crystal, system, theory, remark, result
amorphous 1:4:1 indium-gallium-zinc oxide, "O atom (bonded to 1 In and 2 Ga at 1.83 to 2.21 Å), defect-free quenched configuration #4", DFT (r2SCAN), such values missed their lab check; a learned potential made the glass, ¹⁷O quadrupole coupling constant (C_Q) 5.46 MHz; quadrupolar asymmetry 0.40
Ga-Zn-O in the amorphous phase (Ga:Zn at. ratio 1:5), "O atom (bonded to 3 Zn; to 1 Ga and 3 Zn without the defect; 2.12 Å from the defect) at interstitial H (charge -1; as a hydroxyl; nearest metals Ga at 2.4 Å, Zn at 2.4 Å, Zn at 2.8 Å, Zn at 3.0 Å and Zn at 3.1 Å)", LAK on r2SCAN geometries, "such values missed their lab check; a learned potential made the glass; metals trap two of the electrons, and in HSE06 such forms are almost never as stable as charge +1; includes a lasting rearrangement of the glass; the sign means little, as η is near 1", ¹⁷O quadrupole coupling constant (C_Q) -1.93 MHz
amorphous 3:1:1 indium-gallium-zinc oxide, "O atom (bonded to 3 In and 1 Ga; 2.57 Å from the defect) at interstitial H (charge -1; as H on metal; nearest metals In at 1.8 Å, In at 2.3 Å, In at 2.7 Å, In at 3.0 Å and Ga at 3.2 Å)", DFT (r2SCAN), such values missed their lab check; a learned potential made the glass; usually not the lowest form at this charge, ¹⁷O quadrupole coupling constant (C_Q) -3.34 MHz; quadrupolar asymmetry 0.16
am-In2O3, "O atom (bonded to 4 In at 2.12 to 2.24 Å), defect-free quenched configuration #7", DFT (r2SCAN), such values missed their lab check; a learned potential made the glass, ¹⁷O quadrupole coupling constant (C_Q) -1.62 MHz; quadrupolar asymmetry 0.80